Computed values

formula, space group, system, method, remark, result, measured
CaCoN, P42/mmc, -, DFT (r2SCAN), without scattering by spins, "lattice thermal conductivity along the a axis at 300 K from the Boltzmann transport equation with r2SCAN 29.19 W/mK; κph(300 K) parallel to b from the Peierls–Boltzmann equation at the r²SCAN level 29.19 W/mK; κL,c(300 K) from DFT (r2SCAN) + phonon BTE 7.47 W/mK; isotopically pure average lattice thermal conductivity at 300 K (r2SCAN, BTE) 22.25 W/mK; max. principal κL (300 K, BTE, r2SCAN) 29.19 W/mK", -
trifluorosulfonium tetrafluoroborate, P63mc, -, r2SCAN+rVV10, -, bulk modulus B0 13 GPa, -
ordered Ta0.5Nb0.5C, P63/mmc, spin-orbit: if heavy, "the Boltzmann equation for a metal (r2SCAN, scaled by Ziman's formula, with PBEsol's spin-orbit correction)", -, "electrical resistivity due to phonon scattering at 77 K in the Ziman approximation, using r2SCAN with any correction for spin-orbit interaction 4.15 μΩ·cm", -
InGaTe5, I-4, -, "an independent-particle absorption spectrum (r2SCAN+rVV10, shifted to HSE06's gap)", -, theoretical energy of the absorption threshold above the fundamental gap 0.05 eV, -
Li6BeO4, C2/c, -, DFT (r2SCAN), -, ΔHf -2.12 eV per atom, -
CdBi4, P21/c, -, DFT (r2SCAN), -, mass per unit volume 8.63 g/cm^3; E_hull (compound itself excluded from the hull) 70 meV/atom; crystal binding energy relative to isolated atoms 1.97 eV per atom; DOS(EF) 0.12 per eV per atom, -
lithium azide, Immm, -, "a learned potential, on a structure that the potential relaxed and DFT didn't", -, "V_MLIP (MLIP-relaxed geometry, not DFT-relaxed) 12.43 A^3/atom; E_f (MLIP energy and geometry, not DFT-relaxed) 0.051 eV per atom; MLIP energy above competing phases (MLIP-relaxed structure, no DFT relaxation) 212 meV/atom", "LiN3 (C2/m): formation enthalpy 11 kJ/mol, or 0.0285 eV/atom"
Sr4Pt5Cd, C2/m, -, DFT (PBEsol), -, average volume per atom 23.2 A^3/atom, -